{"compound": "InGaZnO4 (amorphous, low density, 5.24 g/cm³)", "system": "Ga atom (bonded to 4 O; 3.04 Å from the defect) at an O vacancy holding two H (charge +2; as one H on metal and a hydroxyl; the missing O was bonded to 2 Ga and 1 Zn; nearest metals Ga at 1.7 Å, Ga at 1.9 Å, In at 4.0 Å, Ga at 4.0 Å and Zn at 4.2 Å)", "method": "r2SCAN", "remark": "not checked against measurements; a learned potential made the glass; without the cell's charged background, about 0.2 eV higher per unit of positive charge; with the core hole its sign may differ", "Ga 1s BE shift (initial state only) vs. mean Ga BE of the defect-free film [eV]": 0.13, "initial-state contribution to the Ga 1s binding energy shift, referenced to the same atom with no defect present [eV]": 0.22}